PET-OMat-S (machine-learned potential) gives La2 P1 Sb2 Sc2 (space group I4/mmm) an elastic constant C44 of 16.60 GPa, a Poisson's ratio (Hill average) of 0.279, a longitudinal speed of sound in a polycrystal of 4.336 km/s, a transverse speed of sound in a polycrystal of 2.401 km/s and an elastic Debye temperature of 262.6 K.

SevenNet-0 (machine-learned potential) predicts that In2 Pt1 Sc1 (space group I4/mmm) (remark: doubtful: it relaxed to a cell whose proportions differ from the given one's by over 8%) has an elastic constant C44 of 12.62 GPa, a Poisson's ratio (Hill average) of 0.387, a longitudinal speed of sound in a polycrystal of 3.222 km/s, a transverse speed of sound in a polycrystal of 1.382 km/s and an elastic Debye temperature of 167.7 K.

PET-OMat-S (machine-learned potential) gives ordered ScAs0.5Sb0.5 (space group R-3m) an elastic constant C44 of 55.21 GPa, a Poisson's ratio (Hill average) of 0.277, a longitudinal speed of sound in a polycrystal of 4.913 km/s, a transverse speed of sound in a polycrystal of 2.731 km/s and an elastic Debye temperature of 318.4 K.

PET-OMat-S (machine-learned potential) gives Sc4Ag2InAl (space group R-3m) an elastic constant C44 of 27.52 GPa, a Poisson's ratio (Hill average) of 0.314, a longitudinal speed of sound in a polycrystal of 4.685 km/s, a transverse speed of sound in a polycrystal of 2.438 km/s and an elastic Debye temperature of 294.6 K.

PBEsol gives chalcopyrite AgAlSe2 an elastic constant C44 of 22.01 GPa, a Poisson's ratio (Hill average) of 0.369, a longitudinal speed of sound in a polycrystal of 4.133 km/s, a transverse speed of sound in a polycrystal of 1.882 km/s and an elastic Debye temperature of 218.7 K.

PBEsol predicts that half-Heusler HfRhAs (space group F-43m) has an elastic constant C44 of 73.34 GPa, a Poisson's ratio (Hill average) of 0.339, a longitudinal speed of sound in a polycrystal of 4.766 km/s, a transverse speed of sound in a polycrystal of 2.354 km/s and an elastic Debye temperature of 299.6 K.

SevenNet-0 (machine-learned potential) predicts that Ru1 Ti5 (space group P4/mmm) (remark: doubtful: it relaxed to a cell whose proportions differ from the given one's by over 8%) has an elastic constant C44 of 26.59 GPa, a Poisson's ratio (Hill average) of 0.407, a longitudinal speed of sound in a polycrystal of 4.886 km/s, a transverse speed of sound in a polycrystal of 1.937 km/s and an elastic Debye temperature of 257.3 K.

SevenNet-l3i5 (machine-learned potential) predicts that Al8 Au1 (space group I4/mmm) has an elastic constant C44 of 2.08 GPa and a Poisson's ratio (Hill average) of 0.459.

PET-OMat-S (machine-learned potential) predicts that Pd1 Rh4 Ta5 (space group P4/mmm) has an elastic constant C44 of 101.7 GPa, a Poisson's ratio (Hill average) of 0.362, a longitudinal speed of sound in a polycrystal of 4.567 km/s, a transverse speed of sound in a polycrystal of 2.123 km/s and an elastic Debye temperature of 282.4 K.

r2SCAN gives Na2BeGeCl6 (space group R3) an elastic constant C44 of 7.89 GPa, a highest zone-centre vibration of the computed cell of 709.5 cm⁻¹, a Poisson's ratio (Hill average) of 0.306, a longitudinal speed of sound in a polycrystal of 3.495 km/s, a transverse speed of sound in a polycrystal of 1.847 km/s and an elastic Debye temperature of 210.3 K.

MACE-MPA-0 (machine-learned potential) predicts that C3 P1 Zr4 (space group R-3m) has an elastic constant C44 of 139.1 GPa, a Poisson's ratio (Hill average) of 0.240, a longitudinal speed of sound in a polycrystal of 7.691 km/s, a transverse speed of sound in a polycrystal of 4.496 km/s and an elastic Debye temperature of 611.7 K.

MACE-MPA-0 (machine-learned potential) predicts that CsAg3Te2 (space group C2/m) (remark: doubtful: it relaxed to a cell whose proportions differ from the given one's by over 8%) has an elastic constant C44 of 9.56 GPa, a Poisson's ratio (Hill average) of 0.284, a longitudinal speed of sound in a polycrystal of 2.055 km/s, a transverse speed of sound in a polycrystal of 1.128 km/s and an elastic Debye temperature of 109.2 K.

r2SCAN predicts that Rh2Ni3 (space group R-3m) (remark: doubtful) has an elastic constant C44 of 101.0 GPa, a Poisson's ratio (Hill average) of 0.280, a longitudinal speed of sound in a polycrystal of 6.110 km/s, a transverse speed of sound in a polycrystal of 3.377 km/s and an elastic Debye temperature of 487.4 K.

PET-OMAD-S (machine-learned potential) gives Cu1 Y3 Zn2 (space group P4/mmm) an elastic constant C44 of 40.05 GPa, a Poisson's ratio (Hill average) of 0.289, a longitudinal speed of sound in a polycrystal of 4.180 km/s, a transverse speed of sound in a polycrystal of 2.277 km/s and an elastic Debye temperature of 272.9 K.

MACE-MPA-0 (machine-learned potential) predicts that Sr5Mg4Zn (space group P4/mmm) has an elastic constant C44 of 21.45 GPa, a Poisson's ratio (Hill average) of 0.222, a longitudinal speed of sound in a polycrystal of 3.818 km/s, a transverse speed of sound in a polycrystal of 2.283 km/s and an elastic Debye temperature of 229.3 K.

PET-MAD-S 1.6 (machine-learned potential) predicts that Ir4 Mg1 (space group I4/m) has an elastic constant C44 of 164.9 GPa, a Poisson's ratio (Hill average) of 0.221, a longitudinal speed of sound in a polycrystal of 4.612 km/s, a transverse speed of sound in a polycrystal of 2.760 km/s and an elastic Debye temperature of 374.0 K.